DFT results

aluminum-doped β-Ga$_2$O$_3$ (C2/m) at a doping level of 6.3×10²⁰ cm⁻³ (1.67% of the gallium sites), uncharged dopants in a regular array, each next to 6 oxygen atoms, r2SCAN lattice as before doping, mirror-only site symmetry, SOC ignored / TASK on r²SCAN geometries (remark: not checked against measurements; another form is close in energy, and other methods may prefer it) / band velocity relative to the undoped band's (corrected for the array's band folding, conduction band, at the level that one electron per dopant would reach) 0.99 / spectral weight kept by the unfolded band (conduction band, at the level that one electron per dopant would reach) 100 % / share of the band on Al (conduction band, at the level that one electron per dopant would reach) 0.2 % / share of the band on the replaced atom before doping (conduction band, at the level that one electron per dopant would reach) 0.9 %
unsupported 6-cation-layer ZrO$_2$ (001) slab cleaved from the centrosymmetric orthorhombic Pbcn phase, hkl in the 5.0 × 5.6 × 5.2 Å cell setting, 2 H$_2$O/28 Å² adsorbed on each face / r²SCAN+rVV10 (remark: not checked against measurements; only metastable; rough) / energy of a triplet state above the singlet 5.2 eV
amorphous Al2O3 with 7.2 F per nm², surface Al atom (bonded to F and 3 O; 1.6 Å below the adsorbate-free surface's top heavy atom) beside intact adsorbed H2S, coverage 0.90 per nm² / r²SCAN ΔSCF on r²SCAN+rVV10 geometries (remark: its lab check passed, but had no case like this; one small patch, and a learned potential made the glass; the surface is metastable, as it has a lower form; its calibration, in a metal, may not carry over; a bond of the surface opens) / core-level Al 2p3/2 binding energy (from the vacuum level of the adsorbate-free surface, calibrated to one measured line) 81.04 eV
bond scission of adsorbed CH$_3$CHCH$_2$ that gives CH$_3$CCH$_2$* and H* on molybdenum (110) / r²SCAN+rVV10//rev-vdW-DF2 (remark: the same calculation in rev-vdW-DF2 missed its lab check) / activation barrier from the adsorbed reactant 0.42 eV / energy of the transition state relative to the gas-phase reactant -1.55 eV
gaseous SiF3(NHtBu), name: (tert-butylamino)trifluorosilane / ωB97M-V//ωB97X-D3(BJ) (remark: not checked against measurements; the ion is at best metastable; a dipole-bound anion wouldn't show in this basis) / adiabatic electron affinity -0.86 eV
Hf$_{0.5}$Zr$_{0.5}$O$_2$ (polar orthorhombic Pca2₁) doped with Gd on 6.25% of the cation sublattice and charge-balanced by vacancies on 1.56% of O sites, (001) film, ε$_{xx}$ = ε$_{yy}$ = 0%, single SQS cell (Hf$_{15}$Zr$_{15}$Gd$_2$O$_{63}$), lowest unconstrained switching pathway found, 32 f.u. switched / LDA (remark: not checked against measurements; the path passes a structure below both polar states) / switching barrier 33.6 meV per formula unit
TiN(111), with a full layer of O in the places of the next N, and H on one O in three, reaction O-H* + HfCl4 → O-HfCl3* + HCl at a full inhibitor layer of trimethoxy(propyl)silane (bound by Si(nPr)(OMe)3 + H* → SiC5H13O2* + CH4O; 1.8 per nm²), 1.62 nm² cell, gas at 10 Pa / transition-state theory on rev-vdW-DF2//r²SCAN+rVV10 (remark: not checked against measurements; an unconfirmed saddle; other bonds change too; the separated products may be too high; with estimated vibrations) / log10 of the net rate per site in s⁻¹, ignoring competing reactions (150 °C) -5.4 / log10 of the net rate per site in s⁻¹, ignoring competing reactions (250 °C) -4.7 / log10 of the net rate per site in s⁻¹, ignoring competing reactions (350 °C) -4.2
scandium trialuminide (space group Pm$\bar{3}$m, no. 221), I$_{i}$ diffusion, at the energy minimum I displaces one Al atom and sits on its lattice site / r²SCAN+rVV10 on rescaled r²SCAN geometries (remark: not checked against measurements; the small cell strains the interstitial, raising its energy; the small cell strains the saddle, raising its energy) / migration barrier for diffusion in three dimensions (without zero-point energy) 1.35 eV / migration barrier for diffusion in three dimensions (with zero-point energy from r2SCAN) 1.35 eV
Cu on the Al site at the coincidence interface between Al$_3$Sc(111) and O-terminated α-quartz SiO$_2$(0001), solute occupying an Al site 3.0 Å from the interface plane, one per 0.87 nm², surface cells matched 3:4, rotated by 30°, SiO$_2$ strained 1.7% and 1.7% / r2SCAN (remark: not checked against measurements; an idealized interface, with no sites tried inside the SiO2; the partner has distorted; a lower structure may exist) / segregation energy from a substitutional site in bulk Al3Sc (negative if bound) -0.03 eV
(0001)-oriented wurtzite Al$_{0.67}$Sc$_{0.33}$N between short-circuited titanium-terminated TiN(111) electrodes, abrupt-interface single-domain slab with 12 cation planes, minority cations forming ordered zigzag chains, film lattice imposed in plane on NaCl-structure TiN, polarization directed toward higher plane numbers / r²SCAN+rVV10 (remark: not checked against measurements; the electrode is strained by up to 5.6%) / density of states at the Fermi level in cation plane 7 5e-06 per eV per cation / density of states at the Fermi level in cation plane 8 2.6e-05 per eV per cation / density of states at the Fermi level in cation plane 9 0.00020 per eV per cation / density of states at the Fermi level in cation plane 10 0.0010 per eV per cation / density of states at the Fermi level in cation plane 11 0.0070 per eV per cation / density of states at the Fermi level in cation plane 12 0.024 per eV per cation
gas-phase ion-pair formation e⁻ + SiF3(NHtBu) → SiF2(NHtBu)⁺ + F⁻ + e⁻ / ωB97M-V//ωB97X-D3(BJ) (remark: not checked against measurements) / thermochemical threshold energy at 0 K 10.64 eV
sublimation 1/2 In2(dmap)2(Me)4(s) → InC7H18NO(g), P21/c molecular crystal, primitive cell of 4 formula units, disorder represented by an ordered model / r²SCAN+rVV10//rev-vdW-DF2 (remark: the same calculation in rev-vdW-DF2 missed its lab check on differences between like compounds) / static sublimation energy (no vibrations) 143.4 kJ/mol / sublimation enthalpy at 298 K (estimated as the static energy minus 2RT) 138.5 kJ/mol
bare Pd(110) following chlorine adsorption, 18.7 × 10¹⁴ cm⁻² Cl added, reaction Cl(g) → Cl(surface), simulation cell with a 0.86 nm² cross-section parallel to the surface / rev-vdW-DF2//r²SCAN+rVV10 (remark: r2SCAN+rVV10 missed its lab check; a rebuilt layer, which a real surface needn't reach; its electronic state is in doubt; r2SCAN+rVV10's magnetism here may be an artefact) / mean reaction energy (from zero up to this coverage) -2.58 eV
boron–fluorine bond rupture by water in [B(OH)F$_2$–F]⁻(aq), 3 further explicit waters, in pure water, dissociative path / ωB97M-V/SMD//B3LYP-D4 (remark: this method missed its lab check; no saddle was found, so a constrained structure stands in for it; in ωB97M-V/SMD it lies below a neighboring minimum, so is no barrier from that side) / Gibbs energy of the second transition state relative to the separated reactants (B-O forms and H transfer, 25 °C) 82.4 kJ/mol
gas-phase dissociative electron attachment e⁻ + SiH3(dmp) → SiH2(dmp) + H⁻, dmp: 3-dimethylaminopropyl / CCSD(T)//ωB97X-D3(BJ) (remark: not checked against measurements) / thermochemical threshold energy at 0 K 3.13 eV
initially bare W(110), after adsorbing 4.7 F per nm², removal of one surface atom as WF4(g), 0.85 nm² cell / RPBE//r²SCAN+rVV10 (remark: not checked against measurements; an upper bound) / removal energy (at the easiest site found, with any ligands taken from the surface) 5.29 eV